rev-vdW-DF2 predicts that C in place of one Si atom in the top plane of the Ru/Si-terminated CsCl-type RuSi(110) surface (C relaxes off the site) has a vertical offset of C above the highest atoms of the clean substrate of 0.04 Å, an off-center displacement of C of 1.26 Å, a r(C–nearest Ru) of 1.92 Å, a r(C–nearest Si) of 2.04 Å, a q_Bader(C) of -0.91 e and a largest atomic displacement in the host lattice of 0.42 Å.
r2SCAN molecular dynamics gives one impact of a neutral 15 eV Ar atom on rearranged form of amorphous Si3N4 with NH2 and NH (incident along the normal, aimed at a point 0.1 Å from the middle of the widest gap between the top atoms, on a line that passes 1.87 Å from H 2.1 Å below the top and 0.54 Å from N 3.1 Å below the top, slab at 0 K, depths below the host's highest atom, negative above it) (remark: the total energy wasn't well conserved; one trajectory, not a mean; a learned potential made the glass) a slab kinetic energy at 378.2 fs of 2.38 eV.
RPBE at r2SCAN's lattice gives interstitial B (B_{i}) in low quartz (silica) (defect charge +3, C2 point symmetry) an average distance between the defect B atom and 4 neighboring O atoms of 1.526 Å.
rev-vdW-DF2 gives the band of the Ge-H stretch of GeH bonded to two Si (one mode per cell) at the reacting site after the step Cl* + H* → HCl(g) (with both atoms from the first of two neighbouring top atoms that aren't dimerised (SiH-Cl and GeH-H); each site atom also has an outer H) on otherwise hydrogen-saturated 2×1 silicon (001) surface (cell area 2.4 nm²) (remark: not checked against measurements; the product may have lower forms) an IR intensity per cell with the field normal to the surface of 23 km/mol.